First-principles data

With optB88-vdW, we obtain for Pd incorporated on the Li sublattice (PdLi) (site 1 of 2) in rhombohedral OsNbLi2O6 [#146] (1 out of 8) (remark: doubtful: it includes the strain energy of another functional's geometry) an energy of substitution of 4.6 eV.
Calculations on orthorhombic Al2In4B2SbAs7 [#38] with r2SCAN yield a formation energy from the elements of -0.2 eV atom⁻¹.
With PBEsol, we obtain for tetragonal LaSi2TaO8 [#119] a frequency of the lowest Γ-point optical mode (negative values denote imaginary frequencies) of 101.2 cm⁻¹.
With LDA, we obtain for the rhombohedral ZnGaInO4(11-20) surface [#160] (slab thickness = 6.6 Å) a VBM depth below vacuum of 6.6 eV.